Computed values

Sn₂GeSiO₈ (Imm2, No. 44), -1.2% equibiaxial strain in (001) by rigid-ion Morse (force field) → mean atomic volume 10.3 Å^3/atom